First-principles data

Q: What does DFT-PBEsol give for the band of the N-C stretch of CH3 bonded to N (mixed with the C-C stretch of CH3 bonded to C; 2 modes per cell) at the reacting site after the step O-H* + O-Hf(NEtMe)3* → (O)2Hf(NEtMe)2* + HNEtMe (earlier: Hf(NEtMe)4 binds at O-H and loses NEtMe as HNEtMe) on amorphous SiO2 with 4.1 OH per nm² (1.5 nm² cell) (remark: not checked against measurements; one small patch, and a learned potential made the glass; the product may have lower forms; rough, from few k-points)?
A: The in-plane infrared intensity I<sub>x</sub> + I<sub>y</sub> per cell is 270 km/mol.

Q: What does r2SCAN on HSE06 geometries give for Ge on Si's site next to Ge on Si's site in beta-Si3N4 in P63/m (charge -1, spin 1/2, about C1 symmetry) (remark: this charge is never the stable one)?
A: The total net spin on germanium atoms is 0.35 electrons, the total net spin on nitrogen atoms is 0.50 electrons and the total net spin on silicon atoms is 0.15 electrons.